Computed values

hybrid DFT (HSE06) predicts that Eu2PtCuAl4 in Pm, #6 has a calculated VBM–CBM gap of 0.00 eV.